Task: estimate the r²SCAN+rVV10 result for YMoC2 (Pnma, #62).
Answer: density 6.71 g/cm³, energy above competing phases 23 meV/atom, cohesive energy 6.83 eV/atom and states at Fermi level 0.33 per eV per atom

Task: estimate the r2SCAN meta-GGA result for BiTiNbO6 (Pna2_1, #33).
Answer: volume 12 Å³ per atom

Task: estimate the the study of adsorption in HSE06+D4 (starting from r²SCAN's structures) result for Ca2TiPt7As3(001) (I-4m2, #119) (slab: large).
Answer: adsorption energy of CO by HSE06+D4 -2.234 eV

Task: estimate the PET-MAD, by classical dynamics result for Hf5Al2C3 (R-3m, #166) (temperature: 1600).
Answer: mean linear thermal expansion from 300 K to 1600 K in dynamics under a universal potential 9.4 10⁻⁶/K

Task: estimate the r2SCAN meta-GGA result for Cs2TiW3O12 (R-3m, #166).
Answer: electronic permittivity by r2SCAN 5.36

Q: What does r²SCAN+rVV10 give for In3Te (Imma)?
A: The formation energy is -0.2 eV per atom.

Task: estimate the r2SCAN meta-GGA result for Au at infinite dilution in Ti4CN3 (R-3m, #166).
Answer: heat of solution of Au 4.60 eV, heat of solution of Au at saturation 4.86 eV and change of volume by one atom of Au 16.3 Å³

Q: What does r2SCAN meta-GGA give for Hf4CoGa (P4/mcc, #124)?
A: The net magnetic moment is 0.0 μB per atom.

Task: estimate the r2SCAN meta-GGA result for Pb2MgO3 (Pnma, #62).
Answer: electronic permittivity by r2SCAN 5.41

Q: What does r²SCAN+D4 give for Ta2Se (P4/nmm, #129)?
A: The exfoliation energy is 25.4 meV/Å² and the exfoliation energy without the dispersion term is 9.19 meV/Å².

Task: estimate the the study of doping limits (r²SCAN+rVV10, against HSE06's band edges) result for Cu2Al2Te3Se (C2, #5).
Answer: n-type doping limit below the conduction-band bottom 1.195 eV and p-type doping limit above the valence-band top -0.22 eV

Q: What does r2SCAN meta-GGA give for Pd12Au6Sn (R-3, #148)?
A: The volume is 16 Å³ per atom.

Task: estimate the r2SCAN meta-GGA result for Ta4C3N (Pm-3m, #221).
Answer: net magnetic moment 0.0 μB per atom

Q: What does r2SCAN meta-GGA give for CaAlB4 (Cmmm, #65)?
A: The bulk modulus is 163 GPa.

Q: What does r²SCAN+rVV10 give for Ba2Ni2Si (R-3m, #166)?
A: The density is 5.24 g/cm³ and the cohesive energy is 4.15 eV/atom.

Q: What does learned potential, on a structure that it relaxed and DFT didn't give for PrRh2Pb(110) (Fm-3m, #225)?
A: The adsorption energy of CO by a learned potential, on a structure that it relaxed and DFT didn't is -1.45 eV.